Simulation summary

compound	space group	functional	result
CaLaO2	R-3m, rhombohedral	r2SCAN	magnetization M 0.0 Bohr magnetons per atom
LiTaO2	P63/mmc, hexagonal	HSE06	calculated min. direct gap 2.71 eV